Computed values

When AuNCO (Cmcm) is calculated with rVV10, the V/N is 15.8 Å³ per atom. When Cd5Pt (P-62m, no. 189) is calculated with PBEsol, the V/N is 18.7 Å³ per atom. We ran PBEsol on ordered Ba0.25Ca0.75S (P4/mmm, no. 123) and found that its static dielectric constant is 17.6. We ran LDA on GaRh2Mn (Fm-3m, no. 225) and found that its calculated energy band gap is 0.00 eV. When AlHg2AgS4 (I-42m, no. 121) is calculated with r2SCAN, the CBM effective mass is 0.14 mₑ. When ordered Ta0.5Nb0.5Pt (C2/m, no. 12) is calculated with r2SCAN, the mean interatomic distance between niobium and its 12 nearest neighbouring atoms is 2.842 angstrom and the mean interatomic distance between tantalum and its 12 nearest neighbouring atoms is 2.846 angstrom. When Mg2CdZn2O5 (Imm2) is calculated with PET-OMat-S (machine-learned potential) (remark: without LO-TO splitting), the highest phonon wavenumber at q = 0 (without LO–TO splitting) is 599 cm⁻¹. We ran GFN1-xTB (tight binding) on Pt4HfSe9Te (P3m1, no. 156) (+0.8% biaxial strain in the (0001) plane) (remark: doubtful: it relaxed to a cell whose proportions differ from the given one's by over 8%) and found that its electronic density of states near the Fermi level (within about 0.4 eV) is 0.614 states/eV per atom, its strain energy per atom is 0.629 meV atom⁻¹ and its mean biaxial stress (tension positive) is 0.703 GPa. When trigonal GeSb4Te7 (+0.8% uniaxial strain along [1-100]) is calculated with HSE06, the calculated smallest direct gap is 0.513 eV. When ordered ZrAgAl0.75Ga0.25 (Imm2, no. 44) is calculated with SevenNet-l3i5 (machine-learned potential) (remark: doubtful: the cell and its end members may not have kept one structure), the energy of mixing ΔE_mix (reference states: ZrAgAl and ZrAgGa, both in space group P-6m2) is -1.631 meV atom⁻¹. We ran r2SCAN on CdCuAgSiTe4 (I-4, no. 82) (+2% biaxial strain in the (110) plane, other dimensions held) and found that its strain energy per atom is 7.893 meV atom⁻¹ and its mean biaxial stress (tension positive) is 2.035 GPa. We ran MACE-MPA-0 (machine-learned potential) on ZnMnLa6N2 (I4/mmm, no. 139) (+2.4% biaxial strain in the (110) plane) and found that its V/N is 25.3 Å³ per atom.